Computed values

Crystal & Case & Theory & Remark & Result \\
\hline
(2×1)-reconstructed Ge(100) surface with each dimer atom capped by a single H & etch step (*Ge)2(*GeH)GeH + F2(g) → (*Ge)2(*GeH)GeF + HF(g) (F2 replacing H), supercell cross-section 1.28 nm² & HSE06-D3(BJ)//r²SCAN+rVV10 with a ωB97M-V cluster correction & r2SCAN+rVV10 missed its lab check on barriers; a lower path may exist; for an etchant aimed at that atom, though a free one may go elsewhere; no saddle was found; the molecule's second half may instead land elsewhere or escape & effective activation energy E$_a$,eff (largest rise from any state to any subsequent state, desorption included) 0.17 eV \\
hydroxylated m-ZrO$_2$($\bar{1}$11) with 4.5 bridging OH groups per nm² & reaction O-H* + (O)2Zr(NMe2)2* → (O)3Zr(NMe2)* + HNMe2 (later ligand exchange; following O-H* + Zr(NMe2)4 → O-Zr(NMe2)3* + HNMe2 and then O-H* + O-Zr(NMe2)3* → (O)2Zr(NMe2)2* + HNMe2; the grafted Zr is bonded to four O of the surface), periodic surface cell, 1.33 nm² & RPBE//r²SCAN+rVV10 & r2SCAN+rVV10 missed its lab check on barriers; may be largely strain; the path ends above the lowest product, and the step's own rise may be far lower & E$_a$,overall incl. desorption (largest energy increase from any state to a later one) 1.09 eV \\
inward hopping of H at the Cu (100) facet & 15.4 H/nm² (9/cell), weakest-bound adatom, surface → subsurface (≤ 2.15 Å deep), most stable site of each, rest on the surface & r²SCAN+rVV10 on rescaled rev-vdW-DF2 geometries & not checked against measurements; a lower minimum on the outer side makes the barrier from there higher; the saddle leads to a state with another adatom moved & overall activation energy (no ZPE) 0.43 eV \\
outward C diffusion at stepped Rh(211) & C coverage 1.4 nm⁻², lowest-energy subsurface site (depth ≤ 2.15 Å) → lowest-energy adsorption site & BEEF-vdW on rescaled rev-vdW-DF2 geometries & the same calculation in rev-vdW-DF2 missed its lab check & overall activation energy (no ZPE) 0.75 eV \\
fluorine-passivated β-Ga$_2$O$_3$(010) with 11.6 fluorine atoms per nm² & ligand transfer F* + TiBr4 → Br* + TiFBr3, which hands Br to a top Ga atom (originally bonded to 3 F and 2 O), 1.37 nm^2 surface supercell & HSE06-D3(BJ)//r²SCAN+rVV10 & r2SCAN+rVV10 missed its lab check on barriers; a higher saddle may lie on the way; a more strongly bound state lies off this path; the surface is metastable, as it has a lower form & E$_a$,overall (largest rise from any state to a later one, incl. desorption) 0.75 eV \\
β-Si$_3$N$_4$(0001) with respective NH$_2$ and NH surface densities of 6.0 and 6.0 nm⁻² & reaction N-H* + Sn(iPr)(NMe2)3 → N-Sn(iPr)(NMe2)2* + HNMe2 (first ligand exchange), slab area 1.50 nm² per cell & rev-vdW-DF2//r²SCAN+rVV10 & r2SCAN+rVV10 missed its lab check on barriers; includes a rearrangement after desorption & overall ΔE‡ including the desorption step (greatest rise from any state to any that follows it) 1.08 eV \\
inward diffusion of F at the stepped Mo(321) surface & the most weakly bound atom of an adsorbed layer of 10.8 F atoms/nm² (6 per cell), with the others left on the surface, from its most stable site on the surface to that up to 2.15 Å deep & rev-vdW-DF2 & not checked against measurements; a lower route may have been missed & overall activation energy (no ZPE) 5.00 eV; ZPE correction to the activation energy 0.01 eV; attempt frequency ν$_0$ (T = 300 °C) 2.4e+12 s⁻¹ \\
hydroxylated monoclinic-phase HfO$_2$ ($\bar{1}$11), OH site density 2.3 per nm² terminal plus 2.3 per nm² bridging & reaction O-H* + Ta(NtBu)(NEt2)3 → O-Ta(NtBu)(NEt2)2* + HNEt2 (first ligand exchange), periodic surface cell, 1.31 nm² & r²SCAN+rVV10 & this method missed its lab check on barriers; the path ends above the lowest product, and the step's own rise may be far lower & E$_a$,overall incl. desorption (largest energy increase from any state to a later one) 1.28 eV \\